AM05 run on SrMg2P2O8 (space group R-3) finished: average electron effective mass = 0.44 m0
r2SCAN run on LiNbO3-type zinc metastannate (space group R3c), -0.75% equibiaxial strain in (11-20) finished: average electron effective mass = 0.22 m0
SG4 run on C3H9ClSi (space group P21/m), +3% biaxial strain in the (100) plane finished: average electron effective mass = 0.57 m0
r2SCAN+D3(BJ) run on C12H4F4Cl2O2 (space group P-1) (remark: doubtful) finished: average electron effective mass = 2.56 m0
PBEsol+D3(BJ) run on Cl1 F4 N1 O1 (space group I4cm), P = 1 GPa finished: average electron effective mass = 1.86 m0
LDA run on Mg4 Se1 Te4 Zn1 (space group Cm) finished: average electron effective mass = 0.15 m0
r2SCAN+D3(BJ) run on C6H3I3 (space group C2/c) finished: average electron effective mass = 0.88 m0
HSE06 run on Cs3 F4 In1 (space group R3m) finished: average electron effective mass = 0.64 m0
PBEsol run on Hg2 S7 Zn5 (space group R3m) finished: average electron effective mass = 0.11 m0
GLLB-SC run on C6H6N2O4S (space group Cc), +1.5% shear strain between [001] and [010] (remark: doubtful) finished: average electron effective mass = 8.25 m0
PBEsol run on Cd3 Mg5 S4 Se4 (space group P3m1) finished: average electron effective mass = 0.18 m0
PBEsol run on Al3 As1 In2 P4 (space group R3m), -1.6% equibiaxial strain in (0001) finished: average electron effective mass = 0.34 m0
r2SCAN+D3(BJ) run on GaSeBr7 (space group Pc), -1% uniaxial strain along [100] finished: average electron effective mass = 1.58 m0
GLLB-SC run on C4H6I2N2Zn (space group Cmcm) finished: average electron effective mass = 1.12 m0
LDA run on Bi1 Cs1 S1 Se1 (space group R3m), +1.6% equibiaxial strain in (0001) finished: average electron effective mass = 0.19 m0
LDA run on gold(III) chloride (space group P21/c), +1% equibiaxial strain in (001) finished: average electron effective mass = 2.47 m0
LDA run on scandium niobate (space group Cmmm), +1.6% uniaxial deformation along [100], cell otherwise fixed finished: average electron effective mass = 0.78 m0
vdW-DF-cx+U run on Cd1 Mn1 Se2 (space group Cm) finished: average electron effective mass = 0.13 m0
SG4 run on Ba2InGaO5 (space group Cm), +1% biaxial strain in the (001) plane, other dimensions held finished: average electron effective mass = 0.31 m0
PBEsol run on Mg2Ti2Ir2InAl (space group P-4m2), -0.5% biaxial strain in the (001) plane (remark: doubtful) finished: average electron effective mass = 2.33 m0
r2SCAN+D3(BJ) run on Ge2 H6 O2 S1 (space group Cmcm) finished: average electron effective mass = 0.78 m0
HSE06+D3(BJ) run on C2 N2 S2 Se1 (space group Pnma), P = 0.5 GPa finished: average electron effective mass = 0.75 m0
PBEsol+D3 run on O4 Rb3 Sb1 (space group Imm2) finished: average electron effective mass = 0.44 m0
HSE06 run on boron phosphide (space group P63/mmc), +1.5% equibiaxial strain in (0001) finished: average electron effective mass = 0.45 m0; vs measured: unstrained BP (zincblende, F-43m): electron mass = 0.67 m_e (300 K)
WC run on F3 H1 Li4 (space group Pm-3m) finished: average electron effective mass = 1.21 m0
LDA run on Ba3 Ca1 Hf2 S8 (space group P-3m1) finished: average electron effective mass = 0.42 m0
SG4 run on Be4 Cd1 Se2 Te3 (space group R3m) finished: average electron effective mass = 0.19 m0
rev-vdW-DF2 run on Cu3 S3 Ta1 Te1 (space group R3m), -2% uniaxial deformation along [1-100] (remark: doubtful) finished: average electron effective mass = 1.12 m0
r2SCAN+rVV10 run on Br1 F1 Ge1 (space group P21/m) (remark: doubtful) finished: average electron effective mass = 0.36 m0
mTASK run on Mo1 Se6 W2 (space group P-6m2), P = 1 GPa finished: average electron effective mass = 0.72 m0
r2SCAN+D3(BJ)+SOC run on C16H16N2Te4 (space group P-1) (remark: doubtful) finished: average electron effective mass = 3.04 m0
vdW-DF3-opt1 run on Al5 As1 Ga1 P5 (space group P3m1) finished: average electron effective mass = 0.33 m0